| compound | space group | system | theory | result |
|---|---|---|---|---|
| NaPb2LaSe4 | Imma | - | DFT-r2SCAN | shear modulus G 25 GPa; Young modulus 62 GPa |
| MnP-type RuAs | - | - | DFT-r2SCAN | shear modulus G 85 GPa; Young modulus 222 GPa |
| ZnAlON | P3m1, no. 156 | - | DD-r2SCANH with spin-orbit coupling | calculated electronic band gap 4.82 eV |
| YAg3Se3 | P-1, no. 2 | - | r2SCAN+rVV10 | volumetric mass density 6.52 g/cm^3; cohesive energy of the solid 3.95 eV/atom |
| CsCoMn2O6 | P-31m, no. 162 | temperature: 300 | Boltzmann equation in r2SCAN+U | average frequency-normalised phonon broadening at 300 K at the r2SCAN+U level 0.7 %; coherence fraction κC/κL at 300 K (r2SCAN+U, BTE) 1.34 % |
| SrCoSiH | P4/nmm | - | DFT-r2SCAN | magnetic moment 0.00 μB per atom |
| Sr2Sn | Pnma, no. 62 | temperature: 600, bands: hse06, carriers: electrons, doping: 19 | phonons at Γ and the response to a field (r2SCAN) | zero-frequency dielectric constant ε(0) given to AMSET 23.7; effective polar-optical-phonon (POP) energy 15 meV |
| nevskite (BiSe) | P-3m1 | - | rev-vdW-DF2 | magnetic moment 0.00 μB per atom |
| pyrite-type MgTe2 | Pa-3 | temperature: 600, bands: hse06, doping: 21 | Boltzmann transport with scattering in proportion to the density of states (r2SCAN's bands fitted to HSE06's, with spin-orbit coupling) | thermoelectric power for 10²¹ electrons/cm³ at 600 K assuming a relaxation time inversely proportional to the density of states -18 μV K⁻¹; Seebeck coefficient at 600 K and a hole concentration of 10²¹ cm⁻³ with a scattering rate proportional to the density of states 66 μV K⁻¹ |
| BaSnSeS2 | Pnma, no. 62 | - | HSE06+D3 | calculated minimum direct band gap 1.52 eV; calculated E_gap with SO coupling 1.05 eV; volumetric mass density 5.42 g/cm^3; formation energy ΔEcp relative to the most competing phases 5 meV per atom |
| MgGaAlO4 | Imma, no. 74 | - | DFT-HSE06 | calculated minimum direct band gap 5.30 eV; calculated E_gap with SO coupling 5.29 eV |
| SrCaIn4As4 | P-3m1, no. 164 | - | DFT-r2SCAN | calculated electronic band gap 0.17 eV |
| Sc2GeTe3Se | R3m, no. 160 | - | DFT-r2SCAN | volume 28.7 Å^3/atom |
| Nb3W2S10 | P-3m1, no. 164 | - | DFT-r2SCAN | bulk modulus B0 40 GPa |
| TlOs3O9 | P6/mmm, no. 191 | - | r2SCAN+rVV10 | volumetric mass density 9.00 g/cm^3; formation energy ΔEcp relative to the most competing phases 8 meV per atom; cohesive energy of the solid 5.26 eV/atom; electronic density of states at the Fermi level N(EF) 0.36 per eV per atom |
| CsRbGa2TaO5(AsO4) | P2_12_12_1, no. 19 | - | DFT-r2SCAN | ε∞ (r2SCAN) 2.87 |